Pb₂Pt in Fm3̄m, no. 225, (111) slab / r2SCAN meta-GGA / workfunction: 3.73 eV
ScHf in P-6m2 / linear response in r2SCAN / electron-phonon mass enhancement parameter λ: 0.60
CdMgO₂ in R3̄m, no. 166 / r2SCAN's bands fitted to HSE06's (with spin-orbit coupling) / SOC-included HSE06 gap of the input bands: 2.95 eV
Er₇FeI₁₂ in R3̄, no. 148 / r2SCAN meta-GGA (remark: 4f moments left out; the magnetic order is undecided) / largest atomic magnetic moment: 0.49 μB / net magnetization: 0.00 T / ferromagnetic stabilization energy relative to the lowest competing magnetic order: 0.0 meV per magnetic atom
AlO₅Ti₂ in Cmcm, no. 63 / HSE06 hybrid DFT / theoretical VBM–CBM gap: 1.56 eV
gadolinium orthogallate in Pnma, no. 62 / r2SCAN meta-GGA / crystal density: 8.14 g/cm3 / signed distance to the hull of all other phases (positive above): 24 meV atom⁻¹ / cohesive energy of the solid: 6.02 eV/atom
SiTi₃ in P6₃/mmc, no. 194 / r2SCAN meta-GGA / enthalpy of formation: -0.48 eV/atom
CrN₂Zn in Pna2₁, no. 33 / r2SCAN meta-GGA / largest atomic magnetic moment: 1.70 μB / net magnetization: 0.52 T / absolute spin polarisation at the Fermi level: 100 % / ferromagnetic stabilization energy relative to the lowest competing magnetic order: 52 meV per magnetic atom
Zr5Sn4 in P63/mcm / r2SCAN+rVV10 / crystal density: 7.76 g/cm3 / signed distance to the hull of all other phases (positive above): -41 meV atom⁻¹ / cohesive energy of the solid: 5.52 eV/atom / D(E_F): 0.47 per eV per atom
GaPr₄Se₃ in Pm3̄m, no. 221 / r2SCAN meta-GGA (remark: 4f moments left out) / magnetic moment per atom: 0.00 μB/atom
Sc3Zn2Al in Cmmm, (131) surface / r2SCAN+rVV10 / workfunction: 3.95 eV
Be2Si2Sb3P in C2 / a model fitted to full electron-phonon transport (PBEsol, on bands fitted to HSE06's, with spin-orbit coupling) / highest direction-averaged hole power factor (PF), modeled by a fit to full matrix elements: 29 μW/(cm K²) / optimized power factor S²σ for electron doping (directional mean, model calibrated on full matrix elements): 21 μW/(cm K²)
silicon monoselenide in P2₁/c, no. 14, wavelength: 800, thickness: 600, diameter: 5, bias: 1.2, gap: HSE06, bands: hse06 / AMSET (on HSE06's bands) / μ_e in the photodiode: 57.0 cm²/Vs / hole mobility in the photodiode: 30.1 cm²/Vs
rock-salt scandium monosulphide / r2SCAN meta-GGA / enthalpy of formation: -2.11 eV/atom; vs measured: formation enthalpy -413 kJ/mol (NaCl type, 298 K)
N₃OTi₈ in Cmmm, no. 65, (310) slab / r2SCAN meta-GGA / surface energy: 2.28 J/m2
Mg₂RuSi in P6₃/mmc, no. 194, spin-orbit: if heavy / r2SCAN meta-GGA / ρ_ph(300 K) along the best-conducting direction (r2SCAN, SOC-corrected where applicable): 32.11 μΩ·cm / resistivity anisotropy ρ_max/ρ_min (r2SCAN, with any spin-orbit correction): 2.05 / resistivity due to phonon scattering at 77 K, calculated with Ziman's formula: 6.80 μΩ·cm / phonon-limited TCR at 300 K (r2SCAN, including any SOC correction): 0.362 % per K / τ_Drude (300 K, r2SCAN, SOC-corrected where applicable): 4.4 fs / unscreened free-carrier plasma energy (r2SCAN meta-GGA, any SOC correction included): 5.36 eV